Simulation summary

InAcSrO4 (I4mm) / r2SCAN / average high-frequency dielectric constant 4.040 / directionally averaged long-wavelength refractive index 2.010 / birefringence n_∥ − n_⊥ relative to the optic axis 0.035
Al2Ga2Sr2TeS7 (Cm) / r2SCAN / average high-frequency dielectric constant 4.746 / directionally averaged long-wavelength refractive index 2.179